PBE+D3(BJ) gives trigonal ZrSnS3Se (P3m1, no. 156) an atomic volume of 23 A^3/atom.
r2SCAN meta-GGA gives orthorhombic Nb3ZrO8 (Cmmm, no. 65) an atomic volume of 10 A^3/atom.